wurtzite AlN with Li on 12.5% of the cation sites and Hf on 25% of the cation sites, stress-free, one quasi-random Al30Hf12Li6N48 cell by r2SCAN+rVV10 => longitudinal wave velocity along the c axis at constant electric displacement 6.52 km s⁻¹
a-InGaZnO4 (low density, 5.24 g/cc), In atom (bonded to 6 O; to 5 O without the defect; 2.67 Å from the defect) at an O vacancy holding two H (charge +2; as one H on metal and a hydroxyl; the missing O was bonded to 1 In, 1 Ga and 1 Zn; nearest metals Ga at 1.6 Å, Zn at 2.0 Å, Zn at 3.0 Å, In at 3.0 Å and In at 3.6 Å) by r2SCAN (remark: such values missed their lab check, which had only other elements; a learned potential made the glass; the sign means little, as η is near 1) => ¹¹⁵In NMR quadrupolar coupling parameter C_Q 181 MHz, asymmetry parameter of the nuclear quadrupole interaction 0.94
[MnF(OH)(H2O)4]⁺ dissolved in water, octahedral, quintet by ωB97M-V/SMD//B3LYP-D4 with no outer waters => IAO-derived charge on the manganese atom 1.72 e, fluorine ligand partial charge from intrinsic atomic orbital analysis -0.69 e, average H2O ligand charge (IAO) 0.12 e, OH ligand charge (IAO) -0.52 e, maximum hydrogen IAO charge 0.440 e, Mn spin population 3.84
slab model of the orthorhombic Pca21 Hf0.5Zr0.5O2 (001) surface (free-standing, 3 cation layers), polar axis c, Hf and Zr in alternate planes, with 1 × (OH⁻ added on the positive face and H⁺ added on the negative face) per 26 Å² cell by r2SCAN+rVV10 (remark: not checked against measurements) => polar displacement in the middle of the film as a fraction of the bulk value, along the bulk displacement direction 113 %, modulus of the in-plane polar displacement u_IP (cations relative to anions, slab centre) 0.030 angstrom, polar displacement Δz (cation minus anion) in the central layers of the slab, toward the positive surface 0.328 angstrom
hexagonal boron nitride, Nb-for-B substitution (Nb(B)), in the growth that favours it most, with chemical potentials relative to the elements of -0.87 eV for Nb and -0.86 eV for B by r2SCAN+rVV10 with HSE06 band edges (remark: not converged with the cell's size; an unsure finite-size correction; not checked against measurements) => formation energy at the VBM for charge state +2 1.37 eV
gaseous Cu(thd)2, thd: 2,2,6,6-tetramethyl-3,5-heptanedionato by ωB97M-V//PBE0-D3(BJ) => ground-spin-state multiplicity 2
hydroxylated bixbyite In2O3(111), with 3.4 bridging OH per nm², reaction O-H* + InCp → O-In* + CpH (first ligand exchange), 1.78 nm² cell by transition-state theory on HSE06-D3(BJ)//r2SCAN+rVV10 (remark: r2SCAN+rVV10 missed its lab check on barriers; a higher saddle may lie on the way; a lower path may exist) => log10 of the number of barrier crossings per second per free site from the gas at 1 Torr, 300 °C 1.6, log10 of the number of barrier crossings per second per free site from the gas at 1 Torr, 400 °C 1.6
clean (0001) facet of Ru, MoCl5 adsorbed on a full inhibitor layer of aniline (bound by aniline → C6H6N* + ½ H2; 1.9 per nm²), 1.57 nm² cell, gas at 10 Pa by transition-state theory on r2SCAN+rVV10 (remark: not checked against measurements; the inhibitors move aside, over an unknown barrier; with estimated vibrations) => log10 θ_eq of the intact molecule at 400 °C, neglecting reactions 0.0
e + MoCl3Br → Cl + MoCl2Br+ + 2e (dissociative ionization, gas phase) by ωB97M-V//ωB97X-D3(BJ) (remark: not checked against measurements) => thermochemical threshold E_th(0 K) 12.32 eV
amorphous InGaZnO_x (In/Ga/Zn molar ratio 10/1/1), mean spectrum of 8 random O atoms, defect-free, quenched sample 3, 1 eV broadening, energy scale calibrated to ZnO's measured peak by LAK with a full core hole on r2SCAN geometries (remark: such values missed their lab check; a learned potential made the glass) => O K-edge onset energy (σ = 0.25 Mb) 531.47 eV, normalized first moment of the O K-edge XAS spectrum over 528–548 eV 538.38 eV, position of the 1st of 3 absorption peaks at the O K edge 533.3 eV, O K-edge absorption peak energy (2nd of 3 peaks) 535.7 eV, E_peak (O K-edge absorption, peak 3 of 3) 538.8 eV
the reaction MoOCl4* → MoOCl3* + Cl* on Mo(110) precovered with 8.0 Cl per nm², 1.12 nm² cell by harmonic transition-state theory on rev-vdW-DF2 (remark: this method missed its lab check on clean surfaces' barriers; the layer rearranges into a higher form than its reference, and a lower one may exist; any barrier to entering the layer is left out; only an estimate, as no saddle converged; may be too fast, as any rise to the separated fragments isn't counted) => decadic logarithm of the reactive sticking coefficient at 300 °C in the absence of blocking by the layer 0.0
parallel bilayer of HfS2 on H-MoTe2 sliding from AbA BcA to AbA CaB stacking, sites lettered from the bottom, anions in capitals, strained to a common lattice by r2SCAN+rVV10 (remark: not checked against measurements) => lattice parameter a 3.581 angstrom, biaxial strain of the H-MoTe2 layer 1.26 %, biaxial strain in the HfS2 layer -1.28 %
an intermediate of the gas-phase ligand exchange CoCl2 + BH3 → CoHCl + BH2Cl, quartet, with both the old and the new bonds by PW6B95-D3(BJ)//ωB97X-D3(BJ) (remark: not checked against measurements) => 298 K enthalpy referenced to the isolated reactants -120.1 kJ/mol
reaction Ir(EtCp)(cod)* + O* → Ir(cod)* + cyclo[C(CH2CH3)(O)CHCHCHCH]* on Ir(111) precovered with 5.0 O per nm², 1.61 nm² cell, cod: 1,5-cyclooctadiene by rev-vdW-DF2 (remark: this method missed its lab check on clean surfaces' barriers; only an estimate, as no saddle converged; the clean surface's cell may differ in width; DFT didn't follow the whole path; the clean surface's value is doubtful) => ΔE_a,app (covered − clean), with gas-phase reference states 1.59 eV
stack of amorphous SiO2 on β-Ga2O3(001), interface 1 by r2SCAN (remark: one small model of the interface; the same calculation in HSE06 missed its lab check) => valence band offset (VBM of β-Ga2O3 less that of amorphous SiO2) 0.21 eV, conduction band offset (CBM of amorphous SiO2 less that of β-Ga2O3) 3.13 eV
corundum (aluminum(III) oxide), Cr-for-Al substitution (Cr(Al)), net spin 3 μB at charge 0 and 4 μB at charge -1 by HISS => ΔQ (0/-1) 1.70 amu^½ Å, maximum atomic displacement between charge states 0 and -1 0.19 angstrom
amorphous InGaZnO_x (In/Ga/Zn molar ratio 5/1/3), O atom (bonded to 1 In, 1 Ga and 2 Zn; to 2 In, 1 Ga and 1 Zn without the defect; 2.44 Å from the defect) at interstitial H (charge -1; as H on metal; nearest metals In at 1.9 Å, In at 2.1 Å, Ga at 2.2 Å, Zn at 3.0 Å and Zn at 3.1 Å) by r2SCAN (remark: such values missed their lab check; a learned potential made the glass; usually not the lowest form at this charge) => ¹⁷O quadrupolar coupling constant C_Q 2.94 MHz, asymmetry parameter of the nuclear quadrupole interaction 0.67
isolated neutral O–Nb diatomic system, lowest electronic state found, relative to the separate atoms by scalar-relativistic MP2 (remark: not checked against measurements) => interatomic potential at 1.3 Å -1.177 eV, interatomic potential at 1.4 Å -5.088 eV
GaN(10-10) with NH2 on every surface Ga and H on every surface N, one per atom, reaction NH2* + H2S → SH* + NH3 (surface group's replacement), 0.99 nm² cell by HSE06-D3(BJ)//r2SCAN+rVV10 (remark: not checked against measurements; a higher saddle may lie on the way; the saddle covers only a later part of the step) => barrier height with respect to the start of the path 1.09 eV, transition-state energy relative to the separated reactants 0.31 eV, energy barrier of the reverse surface reaction, from adsorbed products 1.32 eV
gas-phase dissociative electron attachment e⁻ + TiCpF → TiCp⁻ + F by PBE0-D3(BJ)//ωB97X-D3(BJ) (remark: not checked against measurements; a ground state's spin is unsure) => thermochemical threshold E_th(0 K) 6.27 eV
orthorhombic ZrSi2 (zirconium disilicide) [#63], randomly distributed O interstitials, 11.8 per 100 lattice sites by r2SCAN on PBEsol geometries => DOS at E_F 0.24 states/(eV atom)
amorphous In-Ga oxide (In:Ga = 1:1), Ga atom (bonded to 4 O; 3.05 Å from the defect) at an O vacancy (charge +2; the missing O was bonded to 2 In and 1 Ga; nearest metals In at 2.1 Å, In at 2.7 Å, Ga at 3.0 Å, Ga at 3.1 Å and Ga at 3.2 Å) by HSE06 on r2SCAN geometries (remark: such values missed their lab check; a learned potential made the glass; includes a lasting rearrangement of the glass) => nuclear quadrupole coupling constant C_Q of ⁷¹Ga -15.8 MHz
CH2 adsorbed on Si0.5Ge0.5(100)-(2×1), with one H on each dimer atom, coverage 0.82 per nm², intact by r2SCAN+rVV10 (remark: one random arrangement of the alloy; at best metastable, as a reacted form is lower in r2SCAN+rVV10; a bond of the surface opens) => deformation energy of the surface 2.38 eV, deformation energy of the adsorbate 0.33 eV, ΔE_int of the deformed adsorbate and slab -6.19 eV, non-local van der Waals contribution to the adsorption energy -0.11 eV, zero-point energy change upon adsorption (ΔZPE) 0.23 eV, highest adsorbate harmonic frequency 3061 1/cm
the aqueous cleavage of the Si-N bond of Si(NH2)(OH)2-NH2 (a cluster model of silicon nitride) by acid hydrolysis with H3O⁺, 3 further explicit waters, etchant at 1 mol/L, associative path by PBE0-D3(BJ)/SMD//B3LYP-D4 (remark: this method missed its lab check; in ωB97M-V/SMD it lies below a neighboring minimum, so is no barrier from that side) => ΔG of TS2 vs. separated reactants (H transfer, 25 °C) -13.0 kJ/mol, Gibbs energy ΔG of transition state 3 (involving 2 hydrogen transfers) at 25 °C referenced to the reactants at infinite separation -13.6 kJ/mol
gas-phase dissociative electron attachment e⁻ + GeMe2I → GeMe2⁻ + I by PBE0-D3(BJ)//ωB97X-D3(BJ) (remark: not checked against measurements) => thermochemical threshold E_th(0 K) 1.51 eV
the gas-phase reaction InCl3(thf) → InCl3 + THF, thf: tetrahydrofuran by PBE0-D3(BJ) (remark: this method missed its lab check) => ΔH_diss(298 K) of the bond 104.1 kJ/mol, ΔrS(298 K, 1 bar) 152 J/(mol K)
Si (elemental silicon) [#227], ordered alloy with Ge substituting for 1 of 2 Si atoms, neutral SiGe cell of symmetry F-43m, in shear on (111) along [11-2], other stresses relaxed by PBEsol => true (Cauchy) shear stress when sheared by 21% 5.73 GPa, true (Cauchy) shear stress when sheared by 24.5% 5.81 GPa, true (Cauchy) shear stress when sheared by 28% 5.90 GPa, true (Cauchy) shear stress when sheared by 29.8% 5.96 GPa, true (Cauchy) shear stress when sheared by 31.5% 5.91 GPa, true (Cauchy) shear stress when sheared by 33.2% 5.68 GPa
intermediate in the aqueous oxidation of the Ge-Si bond of Ge(SiH3)(OH)2-SiH3 (a cluster model of SiGe) by H2O2, 4 further explicit waters, etchant at 1 mol/L, multistep oxidation; at this point: with the bond whole by B3LYP-D4/C-PCM => Ge–Si(leaving group) distance 2.441 angstrom
wz-Ga0.75Sc0.25N with a cation-site La concentration of 2.08%, stress-free, one quasi-random Ga35Sc12LaN48 cell, single domain by LDA (remark: not checked against measurements) => stiffness coefficient C11 291 GPa, stiffness coefficient C12 144 GPa, stiffness coefficient C13 123 GPa, stiffness coefficient C33 259 GPa, stiffness coefficient C44 74 GPa
dehydrated surface of amorphous SiO2 bearing strained, exposed Si centers and 1.4 free OH groups per square nanometer, reaction [C4H9S]* + Hf(NMe2)4 → NMe2* + [C4H9S]Hf(NMe2)3 (Hf(NMe2)4 = tetrakis(dimethylamido)hafnium) at a full inhibitor layer of butanethiol (bound by BuSH → C4H9S* + H*; 0.7 per nm²), 1.45 nm² cell, gas at 10 Pa by transition-state theory on rev-vdW-DF2//r2SCAN+rVV10 (remark: not checked against measurements; an unconfirmed saddle; one patch of a glass that a learned potential made; the slab has a lower form; with estimated vibrations) => lg(k/s⁻¹) for the reaction starting from the adsorbed state, 250 °C -1.6
gas-phase reaction Ge(NMe2)2(OH)2 → Ge(NMe2)2(OH) + OH by a collision-limit estimate on PBE0-D3(BJ) (remark: not checked against measurements) => log10 of the upper limit to the high-pressure-limit rate constant (s⁻¹) at 200 °C -27.0, log10 of the upper limit to the high-pressure-limit rate constant (s⁻¹) at 300 °C -19.0, log10 of the upper limit to the high-pressure-limit rate constant (s⁻¹) at 400 °C -13.5
gaseous LaBr3⁻, doublet, anion of: lanthanum tribromide by ωB97X-D3(BJ) => Hirshfeld atomic charge of La 0.24 e, Hirshfeld partial charge on each bromine atom -0.41 e, net Hirshfeld spin population at the La site 0.94, integrated spin density on each Br atom (Hirshfeld partitioning) 0.02